* CaRuIrSi2 (I-4m2): PET-OMat-S (machine-learned potential) Hill-averaged shear modulus G_H 74.67 GPa, isotropic Young's modulus in the Voigt–Reuss–Hill (VRH) scheme 187.4 GPa, elastic stiffness coefficient c11 242.5 GPa, elastic stiffness coefficient c12 89.95 GPa, elastic stiffness coefficient c13 80.46 GPa, elastic stiffness coefficient c33 176.7 GPa
* Ti₂W₂AlC₃ (P-6m2): PET-MAD-S 1.6 (machine-learned potential) Hill-averaged shear modulus G_H 123.2 GPa, isotropic Young's modulus in the Voigt–Reuss–Hill (VRH) scheme 309.1 GPa, elastic stiffness coefficient c11 362.4 GPa, elastic stiffness coefficient c12 125.0 GPa, elastic stiffness coefficient c13 137.1 GPa, elastic stiffness coefficient c33 367.3 GPa
* ZrTiN (C2/m): PET-OMat-S (machine-learned potential) Hill-averaged shear modulus G_H 74.85 GPa, isotropic Young's modulus in the Voigt–Reuss–Hill (VRH) scheme 192.0 GPa, isotropic Poisson ratio (VRH) 0.283, aggregate compressional wave velocity V_P 6.495 km/s, polycrystalline transverse sound velocity 3.575 km/s, Debye temperature from elastic wave velocities 486.8 K
* Rb₄Al₃InBi₄H₄ (P3m1): MACE-MPA-0 (machine-learned potential) Hill-averaged shear modulus G_H 9.10 GPa, isotropic Young's modulus in the Voigt–Reuss–Hill (VRH) scheme 23.67 GPa, elastic stiffness coefficient c11 39.01 GPa, elastic stiffness coefficient c12 16.01 GPa, elastic stiffness coefficient c13 12.80 GPa, elastic stiffness coefficient c33 23.66 GPa
* Fe2S3N (Pm): MACE-MPA-0 (machine-learned potential) Hill-averaged shear modulus G_H 95.51 GPa, isotropic Young's modulus in the Voigt–Reuss–Hill (VRH) scheme 240.2 GPa, ω_max(Γ) of the simulation cell 435.5 1/cm, mixing energy relative to FeN₂ and FeS₂ in the Pnnm structure 255.8 meV atom⁻¹, isotropic Poisson ratio (VRH) 0.257, aggregate compressional wave velocity V_P 7.575 km/s
* Al₂Mo₅ (R-3m): PET-OMat-S (machine-learned potential) Hill-averaged shear modulus G_H 70.63 GPa, isotropic Young's modulus in the Voigt–Reuss–Hill (VRH) scheme 188.1 GPa, elastic stiffness coefficient c11 305.1 GPa, elastic stiffness coefficient c12 151.8 GPa, elastic stiffness coefficient c13 109.6 GPa, elastic stiffness coefficient c33 320.4 GPa
* inverse perovskite Ba3PbO (Pm-3m): DFT (PBEsol) Hill-averaged shear modulus G_H 26.95 GPa, isotropic Young's modulus in the Voigt–Reuss–Hill (VRH) scheme 65.95 GPa, elastic stiffness coefficient c11 74.56 GPa, elastic stiffness coefficient c12 22.35 GPa, elastic stiffness coefficient c44 27.53 GPa, isotropic Poisson ratio (VRH) 0.224
* Hg₂Zn₃Se₃Te₂ (R3m): MACE-MPA-0 (machine-learned potential) Hill-averaged shear modulus G_H 16.42 GPa, isotropic Young's modulus in the Voigt–Reuss–Hill (VRH) scheme 43.75 GPa, elastic stiffness coefficient c11 68.26 GPa, elastic stiffness coefficient c12 31.35 GPa, elastic stiffness coefficient c13 27.45 GPa, elastic stiffness coefficient c33 82.45 GPa
* Cd₄HgSTe₄ (R3m): DFT (PBEsol) Hill-averaged shear modulus G_H 14.18 GPa, isotropic Young's modulus in the Voigt–Reuss–Hill (VRH) scheme 38.39 GPa, elastic stiffness coefficient c11 66.11 GPa, elastic stiffness coefficient c12 33.70 GPa, elastic stiffness coefficient c13 30.32 GPa, elastic stiffness coefficient c33 72.07 GPa
* Ca₂AgGaN (P2₁/m): MACE-MPA-0 (machine-learned potential) Hill-averaged shear modulus G_H 21.21 GPa, isotropic Young's modulus in the Voigt–Reuss–Hill (VRH) scheme 54.53 GPa, isotropic Poisson ratio (VRH) 0.286, aggregate compressional wave velocity V_P 3.970 km/s, polycrystalline transverse sound velocity 2.175 km/s, Debye temperature from elastic wave velocities 265.4 K
* MnFe₂Ge (F-43m): r2SCAN meta-GGA (remark: doubtful) Hill-averaged shear modulus G_H 31.06 GPa, isotropic Young's modulus in the Voigt–Reuss–Hill (VRH) scheme 86.51 GPa, elastic stiffness coefficient c11 136.7 GPa, elastic stiffness coefficient c12 133.2 GPa, elastic stiffness coefficient c44 95.18 GPa, isotropic Poisson ratio (VRH) 0.393
* Au2CuAg5 (I4/mmm): MACE-MPA-0 (machine-learned potential) Hill-averaged shear modulus G_H 29.00 GPa, isotropic Young's modulus in the Voigt–Reuss–Hill (VRH) scheme 79.11 GPa, ω_max(Γ) of the simulation cell 164.9 1/cm, mixing energy relative to AuCu₃ and AuAg₃ in the Pm-3m structure 36.85 meV atom⁻¹, isotropic Poisson ratio (VRH) 0.364, aggregate compressional wave velocity V_P 3.369 km/s
* La3As2S (P-3m1): PET-MAD-S 1.6 (machine-learned potential) Hill-averaged shear modulus G_H 41.48 GPa, isotropic Young's modulus in the Voigt–Reuss–Hill (VRH) scheme 102.3 GPa, elastic stiffness coefficient c11 116.4 GPa, elastic stiffness coefficient c12 31.14 GPa, elastic stiffness coefficient c13 44.71 GPa, elastic stiffness coefficient c33 100.2 GPa
* Au₂HgO₄ (I4₁/a): MACE-MPA-0 (machine-learned potential) Hill-averaged shear modulus G_H 30.51 GPa, isotropic Young's modulus in the Voigt–Reuss–Hill (VRH) scheme 81.80 GPa, elastic stiffness coefficient c11 137.0 GPa, elastic stiffness coefficient c12 66.15 GPa, elastic stiffness coefficient c13 56.92 GPa, elastic stiffness coefficient c33 136.8 GPa
* Pb₆S₂Te₃Se (Cm): MACE-MPA-0 (machine-learned potential) Hill-averaged shear modulus G_H 19.42 GPa, isotropic Young's modulus in the Voigt–Reuss–Hill (VRH) scheme 49.45 GPa, ω_max(Γ) of the simulation cell 211.3 1/cm, mixing energy relative to Pb₃STe₂ and Pb₃SSe₂ in the P-3m1 structure 4.920 meV atom⁻¹, isotropic Poisson ratio (VRH) 0.273, aggregate compressional wave velocity V_P 2.845 km/s
* RuNi₃Ge₂ (Pmc2₁): PET-OMat-S (machine-learned potential) Hill-averaged shear modulus G_H 51.43 GPa, isotropic Young's modulus in the Voigt–Reuss–Hill (VRH) scheme 141.1 GPa, isotropic Poisson ratio (VRH) 0.371, aggregate compressional wave velocity V_P 5.203 km/s, polycrystalline transverse sound velocity 2.353 km/s, Debye temperature from elastic wave velocities 339.6 K